Calculated properties

crystal; space group; theory; remark; γ_surf [J/m2]
(11-22) GaSi4As surface; P6_3mc, no. 186; r2SCAN+rVV10; may be polar; 1.5